Calculated properties

CsSr2Br5 (I4/mcm); DFT-r2SCAN; electronic permittivity by r2SCAN 3.13
OSeTi (R3̄m, rhombohedral); DFT-r2SCAN; electronic permittivity by r2SCAN 14.61